Simulation summary

4H-SiC, Cu_C defect, polytype 4H, quasicubic carbon site, charge-neutral with 3 unpaired electrons, 1×10^20 defects per cm³, mean over all directions / r2SCAN + T-matrix and Boltzmann transport (remark: this method missed its lab check; leaves out scattering by the defect's spin or reorientation) / lattice contribution to thermal conductivity at 300 K including boundary scattering with Lb = 20 nm 24.2 W m-1 K-1 / lattice contribution to thermal conductivity at 300 K including boundary scattering with Lb = 100 nm 50.3 W m-1 K-1 / lattice contribution to thermal conductivity at 300 K including boundary scattering with Lb = 1000 nm 84.1 W m-1 K-1